Computed values

Task: estimate the G₀W₀@r2SCAN result for Au5CdAl2 (Immm).
Answer: lifetime of electrons at 2 eV by G0W0 12.1 fs, inelastic mean free path of electrons at 2 eV by G0W0 12.7 nm, inelastic mean free path of electrons at 5 eV by G0W0 3.3 nm, lifetime of holes at 2 eV by G0W0 11.2 fs and inelastic mean free path of holes at 2 eV by G0W0 9.0 nm

Task: estimate the G₀W₀@r2SCAN result for Au1 Pt3 (Pm-3m).
Answer: lifetime of electrons at 2 eV by G0W0 5.8 fs, inelastic mean free path of electrons at 2 eV by G0W0 5.8 nm, inelastic mean free path of electrons at 5 eV by G0W0 3.1 nm, lifetime of holes at 2 eV by G0W0 2.3 fs and inelastic mean free path of holes at 2 eV by G0W0 1.1 nm

Q: What does G₀W₀@r2SCAN give for Ge1 Hg1 Te1 (P3m1)?
A: The lifetime of electrons at 2 eV by G0W0 is 8.2 fs, the inelastic mean free path of electrons at 2 eV by G0W0 is 8.0 nm, the inelastic mean free path of electrons at 5 eV by G0W0 is 2.2 nm, the lifetime of holes at 2 eV by G0W0 is 10.7 fs and the inelastic mean free path of holes at 2 eV by G0W0 is 8.0 nm.

Q: What does G₀W₀@r2SCAN give for N1 Te1 Zr2 (R3m)?
A: The lifetime of electrons at 2 eV by G0W0 is 5.5 fs, the inelastic mean free path of electrons at 2 eV by G0W0 is 2.2 nm, the inelastic mean free path of electrons at 5 eV by G0W0 is 0.5 nm, the lifetime of holes at 2 eV by G0W0 is 7.6 fs and the inelastic mean free path of holes at 2 eV by G0W0 is 2.8 nm.

Q: What does G₀W₀@r2SCAN give for As1 Sc2 Te1 (R-3m)?
A: The lifetime of electrons at 2 eV by G0W0 is 2.13 fs, the inelastic mean free path of electrons at 2 eV by G0W0 is 0.4 nm, the inelastic mean free path of electrons at 5 eV by G0W0 is 0.8 nm, the lifetime of holes at 2 eV by G0W0 is 14.2 fs and the inelastic mean free path of holes at 2 eV by G0W0 is 7.2 nm.

Task: estimate the G₀W₀@r2SCAN result for Ag1 Pd3 (Cmmm) (start: r²SCAN).
Answer: lifetime of electrons at 2 eV by G0W0 8.5 fs, inelastic mean free path of electrons at 2 eV by G0W0 10.9 nm, lifetime of holes at 2 eV by G0W0 1.7 fs, inelastic mean free path of holes at 2 eV by G0W0 0.5 nm, inelastic mean free path of electrons at 5 eV by G0W0 3.1 nm and ratio of majority to minority electrons' paths at 2 eV by G0W0 1.5

Q: What does G₀W₀@r2SCAN give for Zr3Ta3N (Fd-3m)?
A: The lifetime of electrons at 2 eV by G0W0 is 6.3 fs, the inelastic mean free path of electrons at 2 eV by G0W0 is 1.1 nm, the inelastic mean free path of electrons at 5 eV by G0W0 is 0.4 nm, the lifetime of holes at 2 eV by G0W0 is 2.8 fs and the inelastic mean free path of holes at 2 eV by G0W0 is 0.5 nm.

Task: estimate the G₀W₀@r2SCAN result for Rh3Tl2S2 (R-3m).
Answer: lifetime of electrons at 2 eV by G0W0 4.3 fs, inelastic mean free path of electrons at 2 eV by G0W0 2.5 nm, inelastic mean free path of electrons at 5 eV by G0W0 1.3 nm, lifetime of holes at 2 eV by G0W0 2.2 fs and inelastic mean free path of holes at 2 eV by G0W0 0.49 nm